Compound; Space group; System; Method; Remark; Substitution energy [eV]
PdTe2; Pa-3; Bi-for-Te substitution, 1/16 substitution; LDA; doubtful: it includes the strain energy of another functional's geometry; 0.08